Relaxed structures from a DFT study of interstitial H in amorphous In-Hf-Zn oxide (In:Hf:Zn = 3:1:2)

They can include metastable forms and reference structures, such as a clean host or a free molecule. Learned potentials proposed many of the starting structures, and made any amorphous part.

A periodic cell (HHf10In30O85Zn20, charge +1), relaxed in r2SCAN:
146
Lattice="12.2114 0 0 0 12.2114 0 0 0 12.2114" pbc="T T T"
O 6.426 8.729 0.037
O 1.276 8.757 0.025
Zn 7.854 10.087 0.001
O 0.534 11.766 0.13
O 3.791 10.593 0.198
O 3.963 1.463 0.378
O 8.854 5.183 0.411
Zn 5.043 12.042 0.512
O 7.436 2.637 0.848
In 1.796 1.296 0.9
In 9.31 7.723 0.875
O 9.521 9.88 0.922
Zn 7.979 0.687 0.981
In 6.112 6.727 1.048
O 4.227 7.637 1.036
Zn 10.668 1.906 1.096
O 11.549 5.117 1.131
O 1.948 6.255 1.079
In 0.176 7.205 1.102
Zn 5.024 9.429 1.185
In 1.849 10.353 1.234
Hf 5.415 2.673 1.346
O 2.279 3.36 1.386
O 6.251 4.732 1.692
O 6.025 0.744 1.939
Zn 0.475 3.93 1.984
O 0.109 1.878 2.134
O 7.771 7.377 2.219
In 8.422 4.21 2.28
O 10.942 7.985 2.309
O 2.135 12.016 2.455
O 8.547 11.875 2.613
In 3.082 6.962 2.683
O 9.783 2.661 2.766
O 1.985 8.845 2.805
Zn 9.729 10.253 2.847
O 5.972 9.811 2.853
O 4.843 2.757 3.281
O 3.763 5.153 3.261
In 6.703 11.661 3.55
O 5.386 7.165 3.614
In 2.788 3.431 3.671
Zn 5.617 5.051 3.747
O 9.77 5.366 3.724
In 0.473 0.481 3.812
O 11.009 11.379 3.812
Zn 9.585 0.893 3.856
O 0.748 4.471 3.923
Hf 7.007 8.339 3.911
H 4.41 9.751 3.998
O 7.278 4.008 4.166
In 10.54 7.346 4.196
In 11.085 3.596 4.324
O 9.062 8.891 4.251
O 2.134 1.623 4.489
Zn 3.281 12.177 4.59
O 5.22 0.111 4.843
In 6.176 2.175 4.772
O 2.379 7.014 4.835
Hf 1.767 9.093 4.818
O 3.834 9.866 4.779
O 7.863 0.899 4.9
O 11.113 1.568 5.061
O 11.992 8.646 5.12
O 1.459 11.098 5.113
Zn 4.279 6.824 5.275
In 8.498 5.21 5.429
O 6.994 9.779 5.472
O 7.43 7.145 5.61
Zn 11.195 10.638 5.566
O 3.104 3.873 5.837
In 1.522 5.298 5.999
O 5.423 5.394 5.956
O 10.11 3.923 6.162
O 9.932 7.02 6.215
In 5.216 10.309 6.415
O 0.481 3.462 6.536
Hf 8.658 8.676 6.606
O 9.392 10.743 6.649
O 3.318 0.354 6.739
In 2.15 2.161 6.661
O 4.959 8.011 6.691
In 8.153 0.185 6.835
O 5.981 2.562 6.77
O 1.935 8.768 6.884
Hf 11.258 2.135 7.208
Zn 4.509 4.081 7.215
O 0.637 0.891 7.35
In 12.054 8.222 7.3
O 12.019 10.432 7.336
O 0.093 6.086 7.383
Hf 6.338 6.438 7.45
In 1.776 11.217 7.427
O 8.089 5.147 7.49
O 6.345 11.697 7.632
O 9.154 1.786 7.696
In 10.397 5.198 7.835
O 2.765 6.163 7.775
In 4.896 1.092 7.877
O 3.802 10.17 7.957
Hf 3.496 8.058 8.116
O 10.1 8.775 8.123
O 7.516 8.045 8.187
In 7.458 3.238 8.288
O 3.534 2.671 8.479
O 5.803 4.708 8.637
In 10.473 10.932 8.698
O 11.2 3.367 8.806
O 5.214 7.194 9.083
O 6.537 1.627 9.327
In 1.322 5.985 9.311
O 11.247 0.642 9.386
O 0.33 7.848 9.389
O 8.653 11.803 9.438
O 1.735 11.023 9.61
O 10.153 5.907 9.739
Hf 6.716 11.889 9.823
O 5.927 9.972 9.896
O 4.536 0.22 9.954
In 10.412 8 10.045
O 8.532 3.419 10.134
O 3.059 8.519 10.073
Zn 0.227 2.953 10.239
Zn 4.818 5.378 10.19
Hf 6.689 8.146 10.22
In 3.758 10.506 10.155
In 9.623 1.617 10.253
Zn 0.651 0.183 10.412
Zn 0.874 9.418 10.425
In 3.812 2.175 10.541
O 11.132 10.038 10.509
O 3.018 5.708 10.74
O 0.506 4.835 10.827
O 1.68 1.88 10.944
O 8.562 8.387 10.965
O 6.429 6.19 11.214
O 5.134 3.571 11.533
In 7.236 4.205 11.527
Hf 10.637 4.944 11.525
O 10.89 2.91 11.606
Zn 2.907 7.494 11.769
O 10.884 7.101 11.881
O 6.891 11.75 11.857
Zn 2.141 4.675 12.146
Zn 10.781 11.111 12.114
O 9.709 0.575 12.196

A periodic cell (HHf10In30O85Zn20, charge +1), relaxed in HSE06:
146
Lattice="12.2114 0 0 0 12.2114 0 0 0 12.2114" pbc="T T T"
O 6.422 8.722 0.021
O 1.282 8.76 0.048
O 0.549 11.758 0.127
O 3.801 10.575 0.203
O 3.945 1.467 0.355
O 8.858 5.124 0.408
Zn 5.035 12.051 0.451
In 1.795 1.308 0.897
O 7.414 2.647 0.852
In 9.334 7.783 0.908
O 9.515 9.909 0.936
Zn 7.97 0.698 0.952
In 6.141 6.724 1.017
O 4.253 7.609 1.044
Zn 10.672 1.926 1.084
O 11.589 5.122 1.128
O 1.953 6.267 1.106
In 0.183 7.204 1.091
Zn 5.032 9.408 1.197
In 1.865 10.361 1.238
Hf 5.396 2.677 1.329
O 2.307 3.368 1.402
O 6.236 4.747 1.69
O 5.99 0.754 1.899
Zn 0.51 3.94 2.008
O 0.115 1.89 2.117
O 7.772 7.392 2.196
In 8.406 4.205 2.276
O 10.973 7.972 2.316
O 2.104 12.03 2.438
O 8.509 11.907 2.606
In 3.097 6.976 2.69
O 9.78 2.679 2.754
O 2.055 8.872 2.825
O 5.975 9.826 2.872
Zn 9.696 10.31 2.863
O 4.861 2.803 3.273
O 3.734 5.188 3.359
In 6.659 11.704 3.508
O 5.385 7.175 3.623
In 2.803 3.433 3.702
Zn 5.623 5.049 3.713
O 9.767 5.384 3.721
In 0.479 0.499 3.801
O 10.994 11.426 3.824
Zn 9.574 0.917 3.857
Hf 7.004 8.339 3.912
O 0.741 4.445 3.951
H 4.406 9.784 4.045
O 7.299 4.017 4.162
In 10.535 7.368 4.197
O 9.054 8.899 4.228
In 11.059 3.623 4.293
O 2.136 1.626 4.5
Zn 3.286 12.181 4.645
O 5.222 0.191 4.802
In 6.19 2.195 4.763
Hf 1.775 9.092 4.837
O 3.845 9.916 4.828
O 7.858 0.9 4.896
O 2.352 7.021 4.86
O 11.133 1.616 5.035
O 11.997 8.651 5.127
O 1.433 11.096 5.115
Zn 4.262 6.763 5.266
In 8.512 5.22 5.427
O 6.995 9.733 5.505
O 7.438 7.13 5.605
Zn 11.213 10.639 5.565
O 3.083 3.867 5.86
In 1.509 5.295 6.023
O 5.433 5.371 5.958
O 10.14 3.95 6.152
O 9.933 7.033 6.197
In 5.242 10.217 6.468
O 0.503 3.48 6.611
Hf 8.661 8.662 6.609
O 9.392 10.727 6.65
In 2.136 2.154 6.676
O 4.939 7.969 6.692
In 8.154 0.161 6.813
O 3.292 0.342 6.758
O 5.971 2.55 6.755
O 1.928 8.785 6.905
Hf 11.248 2.153 7.167
Zn 4.52 4.051 7.206
O 0.608 0.889 7.331
In 12.053 8.225 7.312
O 0.075 6.097 7.395
Hf 6.338 6.415 7.444
O 12.01 10.425 7.352
In 1.752 11.215 7.433
O 8.097 5.119 7.478
O 9.15 1.772 7.637
O 6.342 11.68 7.604
In 4.897 1.069 7.849
O 2.736 6.168 7.794
In 10.402 5.178 7.856
O 3.816 10.146 7.972
Hf 3.488 8.045 8.129
O 10.101 8.763 8.133
O 7.519 8.02 8.187
In 7.449 3.212 8.263
O 3.541 2.631 8.477
O 5.804 4.698 8.626
In 10.47 10.924 8.707
O 11.152 3.332 8.809
O 5.218 7.186 9.083
O 6.512 1.601 9.273
In 1.314 5.999 9.324
O 11.25 0.605 9.426
O 0.325 7.847 9.402
O 8.654 11.807 9.411
O 1.748 11.012 9.604
O 10.16 5.901 9.752
Hf 6.719 11.88 9.794
O 5.946 9.961 9.881
O 4.543 0.196 9.963
In 10.405 7.992 10.05
O 8.484 3.356 10.111
O 3.065 8.516 10.084
In 9.651 1.625 10.242
Zn 0.218 2.957 10.23
Zn 4.823 5.371 10.188
Hf 6.698 8.134 10.21
In 3.766 10.49 10.151
Zn 0.676 0.177 10.42
Zn 0.868 9.419 10.441
In 3.815 2.151 10.524
O 11.122 10.024 10.512
O 3.02 5.715 10.746
O 0.511 4.833 10.814
O 1.683 1.889 10.941
O 8.566 8.401 10.97
O 6.454 6.168 11.203
O 5.143 3.551 11.51
In 7.246 4.181 11.513
O 10.884 2.929 11.596
Hf 10.65 4.958 11.551
Zn 2.922 7.496 11.781
O 6.899 11.751 11.829
O 10.863 7.113 11.902
Zn 10.788 11.127 12.104
O 9.712 0.594 12.185
Zn 2.143 4.691 12.157
Zn 7.855 10.082 12.179

A periodic cell (HHf10In30O85Zn20, charge -1), relaxed in r2SCAN:
146
Lattice="12.2114 0 0 0 12.2114 0 0 0 12.2114" pbc="T T T"
O 1.289 8.693 0.036
O 0.525 11.651 0.119
O 3.777 10.577 0.217
O 3.983 1.425 0.346
O 8.899 5.095 0.371
Zn 7.573 10.131 0.628
Zn 5.04 12.016 0.568
In 1.832 1.19 0.837
O 7.435 2.61 0.801
In 9.346 7.713 0.824
Zn 7.968 0.681 0.989
Zn 10.603 1.858 1.029
In 6.107 6.697 1.043
O 9.446 9.856 0.967
O 1.969 6.218 1.093
O 4.211 7.612 1.069
O 11.633 5 1.161
In 0.197 7.153 1.207
Zn 4.975 9.381 1.175
Hf 5.436 2.644 1.311
O 2.289 3.271 1.327
In 1.816 10.291 1.255
O 6.258 4.699 1.672
O 6.039 0.737 1.971
O 0.089 1.671 1.961
Zn 0.426 3.663 1.96
O 7.808 7.316 2.143
In 8.427 4.199 2.273
O 10.927 7.98 2.323
O 6.406 9.839 2.462
O 2.164 11.961 2.451
O 8.578 11.877 2.6
O 9.823 2.674 2.687
In 3.053 6.969 2.718
O 1.867 8.803 2.808
Zn 9.797 10.189 2.901
O 4.869 2.761 3.245
O 3.743 5.136 3.217
In 2.856 3.362 3.604
H 0.829 3.617 3.574
O 5.474 7.171 3.552
In 6.769 11.598 3.621
Zn 5.595 5.029 3.733
O 9.618 5.364 3.666
In 0.465 0.49 3.779
Zn 9.619 0.944 3.814
Hf 7.125 8.332 3.832
O 10.979 11.403 3.832
O 7.238 3.975 4.168
In 11.177 3.843 4.348
In 10.798 7.199 4.251
O 9.14 8.777 4.288
O 2.208 1.556 4.443
O 0.06 5.7 4.447
Zn 3.325 12.075 4.509
In 6.216 2.141 4.745
O 5.261 0.177 4.812
O 2.554 7.127 4.844
Hf 1.888 9.175 4.843
O 3.697 10.068 4.842
O 7.928 0.886 4.926
O 11.153 1.673 4.935
Zn 4.425 6.954 5.244
O 12.026 8.69 5.229
O 6.927 9.891 5.221
O 1.243 11.129 5.163
In 8.457 5.22 5.406
O 7.419 7.185 5.599
Zn 11.348 10.612 5.569
O 3.048 3.93 5.778
O 5.428 5.43 5.942
In 1.5 5.451 5.986
O 10.049 3.909 6.148
O 9.921 6.909 6.247
O 0.45 3.499 6.283
In 5.165 10.321 6.321
In 2.13 2.186 6.579
Hf 8.763 8.599 6.582
O 3.291 0.372 6.723
O 5.944 2.577 6.734
O 5.023 8.086 6.71
O 9.407 10.664 6.658
In 8.171 0.109 6.853
O 1.97 8.773 6.92
Hf 11.23 2.179 7.053
Zn 4.478 4.108 7.165
O 0.607 0.961 7.332
In 12.142 8.23 7.351
O 12.05 10.441 7.444
In 1.78 11.252 7.447
O 8.064 5.136 7.477
O 0.125 6.073 7.52
Hf 6.362 6.451 7.451
O 6.326 11.653 7.591
O 9.187 1.739 7.671
In 4.898 1.067 7.838
In 10.407 5.204 7.8
O 2.802 6.193 7.779
O 3.812 10.193 7.982
Hf 3.542 8.089 8.133
O 10.163 8.688 8.126
In 7.424 3.217 8.238
O 7.57 8.036 8.161
O 3.527 2.671 8.439
O 5.78 4.696 8.606
O 11.283 3.335 8.695
In 10.459 10.869 8.723
O 5.264 7.187 9.083
O 6.539 1.577 9.268
In 1.361 5.971 9.337
O 8.627 11.768 9.37
O 11.243 0.537 9.468
O 0.385 7.846 9.451
O 1.75 10.993 9.638
O 10.215 5.809 9.752
Hf 6.708 11.839 9.845
O 4.542 0.202 9.931
O 5.957 9.945 9.881
O 8.507 3.366 10.064
In 10.462 7.899 10.053
O 3.123 8.493 10.098
In 9.613 1.584 10.174
Zn 0.24 2.886 10.163
Zn 4.828 5.368 10.172
Hf 6.754 8.125 10.239
In 3.774 10.489 10.165
Zn 0.637 0.123 10.441
In 3.82 2.155 10.502
Zn 0.851 9.43 10.484
O 11.081 9.956 10.545
O 0.557 4.749 10.816
O 3.039 5.686 10.76
O 1.695 1.816 10.903
O 8.609 8.129 10.97
O 6.422 6.141 11.212
O 10.894 2.857 11.531
O 5.152 3.528 11.499
In 7.267 4.182 11.492
Hf 10.702 4.894 11.553
Zn 2.896 7.463 11.781
O 10.974 7.024 11.913
O 6.844 11.722 11.883
O 9.649 0.541 12.129
Zn 10.669 11.063 12.095
Zn 2.125 4.638 12.159
O 6.397 8.674 12.203

A periodic cell (HHf10In30O85Zn20, charge -1), relaxed in HSE06:
146
Lattice="12.2114 0 0 0 12.2114 0 0 0 12.2114" pbc="T T T"
O 1.291 8.695 0.05
O 0.533 11.641 0.112
O 3.782 10.563 0.218
O 3.973 1.425 0.335
O 8.904 5.045 0.368
Zn 5.035 12.018 0.541
Zn 7.565 10.127 0.63
In 1.831 1.199 0.835
O 7.418 2.611 0.806
In 9.363 7.752 0.839
Zn 7.958 0.684 0.98
Zn 10.604 1.873 1.019
In 6.132 6.69 1.022
O 9.447 9.871 0.985
O 11.654 4.997 1.141
O 1.967 6.231 1.114
O 4.233 7.577 1.074
In 0.193 7.144 1.185
Zn 4.973 9.355 1.169
Hf 5.427 2.641 1.306
O 2.302 3.275 1.337
In 1.825 10.3 1.254
O 6.258 4.707 1.674
O 0.091 1.678 1.949
O 6.014 0.74 1.96
Zn 0.441 3.662 1.961
O 7.812 7.33 2.124
In 8.43 4.193 2.277
O 10.947 7.946 2.327
O 2.134 11.975 2.432
O 6.404 9.842 2.451
O 8.544 11.887 2.607
O 9.816 2.675 2.676
In 3.06 6.977 2.722
O 1.929 8.833 2.815
Zn 9.763 10.233 2.923
O 4.88 2.788 3.247
O 3.721 5.154 3.27
In 2.867 3.364 3.62
H 0.823 3.622 3.592
O 5.48 7.175 3.559
In 6.736 11.604 3.608
Zn 5.599 5.026 3.704
O 9.621 5.354 3.672
In 0.467 0.503 3.768
Zn 9.606 0.965 3.819
Hf 7.124 8.332 3.828
O 10.971 11.434 3.841
O 7.25 3.977 4.166
In 10.806 7.196 4.256
O 9.139 8.78 4.29
O 2.201 1.568 4.448
In 11.179 3.855 4.361
O 0.055 5.697 4.466
Zn 3.326 12.094 4.566
In 6.227 2.152 4.741
O 5.262 0.215 4.795
Hf 1.899 9.184 4.85
O 7.918 0.885 4.928
O 11.165 1.702 4.921
O 2.548 7.141 4.852
O 3.695 10.092 4.88
Zn 4.42 6.93 5.242
O 12.033 8.685 5.239
O 6.9 9.897 5.191
O 1.233 11.133 5.158
In 8.461 5.22 5.406
O 7.426 7.184 5.598
Zn 11.362 10.611 5.562
O 3.029 3.928 5.797
O 5.43 5.424 5.947
In 1.491 5.453 5.995
O 10.054 3.92 6.154
O 9.921 6.894 6.238
O 0.45 3.51 6.303
In 5.175 10.284 6.336
In 2.114 2.188 6.585
Hf 8.777 8.579 6.584
O 3.27 0.376 6.738
O 5.939 2.567 6.725
O 5.021 8.071 6.712
O 9.39 10.649 6.675
In 8.168 0.098 6.841
O 1.97 8.799 6.936
Hf 11.22 2.19 7.04
Zn 4.488 4.086 7.156
O 0.595 0.968 7.33
Hf 6.364 6.44 7.448
In 12.156 8.242 7.361
O 12.04 10.448 7.446
In 1.766 11.255 7.449
O 8.056 5.115 7.464
O 0.125 6.088 7.526
O 9.186 1.722 7.641
O 6.325 11.646 7.574
In 4.897 1.056 7.824
In 10.421 5.203 7.8
O 2.783 6.214 7.792
O 3.83 10.188 7.988
Hf 3.547 8.093 8.14
O 10.178 8.672 8.122
In 7.412 3.206 8.231
O 7.582 8.017 8.161
O 3.535 2.643 8.447
O 5.777 4.692 8.6
O 11.27 3.326 8.691
In 10.455 10.868 8.725
O 5.273 7.186 9.083
O 6.525 1.558 9.232
In 1.36 5.988 9.343
O 8.63 11.773 9.369
O 11.24 0.518 9.49
O 0.382 7.846 9.46
O 1.758 10.986 9.628
O 10.213 5.808 9.745
Hf 6.71 11.832 9.831
O 4.55 0.186 9.939
O 5.974 9.937 9.874
In 10.455 7.893 10.049
O 8.474 3.32 10.055
O 3.134 8.498 10.103
In 9.624 1.579 10.175
Zn 0.238 2.893 10.162
Zn 4.833 5.37 10.173
Hf 6.767 8.119 10.235
In 3.779 10.484 10.158
Zn 0.655 0.122 10.442
In 3.827 2.135 10.496
Zn 0.843 9.432 10.495
O 11.07 9.948 10.536
O 0.559 4.757 10.8
O 3.039 5.695 10.763
O 1.701 1.819 10.905
O 8.617 8.136 10.979
O 6.443 6.121 11.206
O 10.89 2.865 11.515
O 5.16 3.509 11.488
In 7.274 4.159 11.491
Hf 10.704 4.899 11.553
Zn 2.906 7.468 11.79
O 10.954 7.027 11.916
O 6.846 11.719 11.873
O 9.647 0.551 12.127
Zn 10.67 11.07 12.085
Zn 2.119 4.657 12.168
O 6.398 8.662 12.192

A periodic cell (HHf10In30O85Zn20, charge -1), relaxed in r2SCAN:
146
Lattice="12.2114 0 0 0 12.2114 0 0 0 12.2114" pbc="T T T"
O 1.27 8.74 0.021
O 6.396 8.686 0.012
O 0.478 11.725 0.14
O 3.762 10.594 0.224
O 3.961 1.442 0.369
O 8.866 5.131 0.374
Zn 5.022 12.037 0.579
Zn 7.554 10.161 0.656
O 7.415 2.633 0.835
In 9.3 7.715 0.805
In 1.797 1.258 0.87
O 9.43 9.857 0.946
Zn 7.96 0.711 1.004
Zn 10.644 1.868 1.059
O 11.557 5.092 1.136
O 1.927 6.242 1.077
In 6.082 6.71 1.055
In 0.165 7.213 1.148
O 4.188 7.621 1.053
Zn 4.952 9.391 1.176
In 1.793 10.336 1.247
Hf 5.402 2.663 1.345
O 2.309 3.322 1.331
O 6.245 4.718 1.68
Zn 0.48 3.849 1.908
O 6.015 0.757 1.992
O 0.098 1.817 2.063
O 7.793 7.308 2.168
In 8.412 4.211 2.267
O 10.903 8.008 2.31
O 2.126 12 2.441
O 6.369 9.847 2.481
O 8.539 11.839 2.589
O 9.763 2.623 2.724
In 3.032 6.973 2.699
O 1.873 8.831 2.799
Zn 9.8 10.169 2.878
O 3.757 5.16 3.219
O 4.861 2.79 3.283
O 5.424 7.212 3.567
In 6.739 11.609 3.628
In 2.815 3.405 3.658
O 9.721 5.324 3.662
In 0.484 0.503 3.8
Zn 9.609 0.845 3.832
O 0.806 4.193 3.812
Zn 5.593 5.047 3.755
Hf 7.082 8.338 3.84
O 10.973 11.418 3.796
O 7.263 4.015 4.169
In 10.761 7.267 4.246
In 11.055 3.619 4.26
O 9.122 8.789 4.279
O 2.208 1.568 4.487
Zn 3.327 12.107 4.587
O 5.267 0.191 4.845
In 6.222 2.168 4.756
H 12.158 6.163 4.76
O 2.453 7.091 4.822
Hf 1.874 9.194 4.839
O 7.921 0.893 4.923
O 3.684 10.086 4.86
O 11.141 1.594 5.028
Zn 4.333 6.914 5.248
O 11.999 8.769 5.213
O 1.238 11.147 5.17
O 6.931 9.882 5.258
In 8.505 5.247 5.399
O 7.411 7.183 5.586
Zn 11.333 10.664 5.574
O 3.046 3.943 5.819
In 1.404 5.362 5.887
O 5.413 5.437 5.933
O 10.103 3.922 6.128
O 9.893 6.943 6.243
In 5.158 10.318 6.342
O 0.468 3.495 6.521
In 2.148 2.19 6.631
Hf 8.729 8.642 6.572
O 9.404 10.711 6.642
O 5.952 2.588 6.747
O 4.986 8.072 6.686
O 3.303 0.372 6.751
In 8.155 0.145 6.864
O 1.959 8.785 6.907
Hf 11.254 2.162 7.143
Zn 4.464 4.132 7.186
In 12.122 8.244 7.322
O 0.635 0.946 7.386
Hf 6.355 6.466 7.431
O 8.07 5.141 7.461
O 0.11 6.086 7.474
O 12.046 10.456 7.452
In 1.783 11.248 7.464
O 6.325 11.659 7.612
O 9.157 1.775 7.687
In 10.401 5.204 7.802
O 2.796 6.199 7.781
In 4.91 1.083 7.858
O 3.803 10.194 7.994
Hf 3.523 8.08 8.128
O 7.541 8.067 8.141
O 10.139 8.729 8.105
In 7.427 3.237 8.253
O 3.539 2.677 8.466
O 5.784 4.718 8.605
In 10.45 10.9 8.715
O 11.168 3.329 8.791
O 5.256 7.204 9.069
O 6.544 1.595 9.29
In 1.342 5.976 9.299
O 11.229 0.583 9.443
O 0.363 7.856 9.422
O 8.626 11.785 9.391
O 10.188 5.852 9.731
O 1.743 11.019 9.659
O 5.945 9.966 9.905
Hf 6.71 11.858 9.866
O 4.541 0.215 9.95
In 10.435 7.939 10.025
O 8.489 3.407 10.1
O 3.103 8.509 10.094
In 9.615 1.636 10.193
Zn 0.225 2.921 10.197
Zn 4.814 5.392 10.158
Hf 6.728 8.142 10.244
In 3.768 10.501 10.17
Zn 0.618 0.151 10.447
In 3.808 2.161 10.526
Zn 0.842 9.438 10.45
O 11.077 9.989 10.535
O 3.027 5.706 10.743
O 0.534 4.79 10.808
O 1.676 1.847 10.923
O 8.583 8.148 10.947
O 6.39 6.165 11.22
O 5.128 3.545 11.519
In 7.224 4.199 11.514
Hf 10.663 4.926 11.528
O 10.89 2.89 11.579
Zn 2.878 7.484 11.768
O 10.932 7.071 11.879
O 6.834 11.748 11.905
Zn 2.146 4.663 12.136
Zn 10.645 11.083 12.09
O 9.651 0.577 12.154

A periodic cell (HHf10In30O85Zn20, charge -1), relaxed in HSE06:
146
Lattice="12.2114 0 0 0 12.2114 0 0 0 12.2114" pbc="T T T"
O 1.272 8.738 0.038
O 6.391 8.677 0
O 0.489 11.709 0.137
O 3.767 10.581 0.227
O 3.951 1.441 0.358
O 8.87 5.076 0.371
Zn 5.018 12.039 0.552
Zn 7.543 10.156 0.654
O 7.396 2.636 0.847
In 9.32 7.757 0.82
In 1.797 1.266 0.868
Zn 7.949 0.715 0.994
Zn 10.646 1.886 1.049
In 6.106 6.704 1.031
O 9.429 9.876 0.966
O 11.586 5.084 1.115
O 1.927 6.251 1.1
In 0.164 7.198 1.129
O 4.208 7.589 1.061
Zn 4.948 9.366 1.177
In 1.804 10.341 1.248
Hf 5.388 2.66 1.344
O 2.325 3.325 1.332
O 6.238 4.727 1.686
Zn 0.502 3.846 1.92
O 5.989 0.76 1.981
O 0.102 1.818 2.047
O 7.795 7.326 2.144
In 8.406 4.204 2.268
O 10.925 7.975 2.311
O 2.098 12.013 2.425
O 6.369 9.853 2.474
O 8.51 11.858 2.598
O 9.765 2.637 2.717
In 3.037 6.98 2.706
O 1.933 8.859 2.809
Zn 9.766 10.216 2.901
O 4.864 2.814 3.286
O 3.734 5.181 3.281
O 5.429 7.218 3.575
In 6.71 11.617 3.617
In 2.816 3.412 3.684
Zn 5.596 5.043 3.729
O 9.711 5.325 3.662
In 0.487 0.516 3.792
Zn 9.596 0.869 3.838
O 0.798 4.18 3.821
Hf 7.081 8.338 3.835
O 10.966 11.448 3.808
In 11.046 3.64 4.247
O 7.275 4.012 4.168
In 10.765 7.271 4.25
O 9.123 8.793 4.276
O 2.202 1.576 4.497
Zn 3.328 12.12 4.637
O 5.267 0.224 4.83
In 6.228 2.175 4.752
H 12.158 6.152 4.751
O 2.443 7.103 4.834
Hf 1.883 9.2 4.849
O 7.909 0.891 4.928
O 3.684 10.104 4.897
O 11.153 1.627 5.006
Zn 4.328 6.888 5.246
O 12.006 8.763 5.224
O 6.912 9.881 5.237
O 1.229 11.151 5.166
In 8.508 5.248 5.397
O 7.417 7.182 5.583
Zn 11.345 10.663 5.57
O 3.028 3.941 5.841
In 1.398 5.368 5.904
O 5.418 5.429 5.936
O 10.119 3.94 6.121
O 9.89 6.932 6.231
In 5.168 10.28 6.356
In 2.131 2.192 6.644
O 0.476 3.515 6.551
Hf 8.74 8.626 6.573
O 5.944 2.578 6.737
O 4.983 8.055 6.69
O 9.391 10.697 6.655
O 3.279 0.376 6.771
In 8.153 0.132 6.856
O 1.958 8.81 6.926
Hf 11.241 2.185 7.113
Zn 4.48 4.107 7.175
In 12.134 8.256 7.333
O 0.611 0.955 7.377
O 8.068 5.119 7.446
Hf 6.357 6.455 7.426
O 0.106 6.103 7.478
O 12.036 10.462 7.457
In 1.766 11.253 7.468
O 6.323 11.653 7.593
O 9.155 1.764 7.65
In 4.908 1.07 7.844
In 10.412 5.205 7.801
O 2.777 6.222 7.798
O 3.821 10.19 7.999
O 7.552 8.049 8.141
Hf 3.527 8.086 8.137
O 10.151 8.713 8.102
In 7.418 3.223 8.242
O 3.546 2.649 8.474
O 5.785 4.714 8.597
In 10.447 10.897 8.721
O 11.147 3.314 8.785
O 5.266 7.203 9.071
O 6.528 1.576 9.251
In 1.34 5.995 9.306
O 0.359 7.858 9.432
O 8.627 11.791 9.378
O 11.227 0.553 9.484
O 10.188 5.848 9.726
O 1.751 11.009 9.651
Hf 6.712 11.852 9.849
O 5.963 9.96 9.897
O 4.549 0.2 9.96
In 10.427 7.93 10.022
O 8.455 3.358 10.089
O 3.116 8.514 10.102
In 9.634 1.637 10.191
Zn 0.225 2.925 10.189
Zn 4.82 5.398 10.154
Hf 6.74 8.137 10.24
In 3.774 10.496 10.164
Zn 0.64 0.147 10.454
In 3.817 2.142 10.52
Zn 0.831 9.44 10.466
O 11.062 9.976 10.531
O 3.029 5.716 10.746
O 0.537 4.794 10.787
O 1.684 1.85 10.924
O 8.59 8.154 10.959
O 6.412 6.144 11.213
O 5.138 3.523 11.511
In 7.23 4.174 11.511
Hf 10.668 4.931 11.531
O 10.889 2.898 11.563
Zn 2.889 7.488 11.778
O 10.914 7.071 11.883
O 6.837 11.747 11.894
Zn 2.143 4.68 12.14
Zn 10.646 11.094 12.081
O 9.649 0.591 12.153
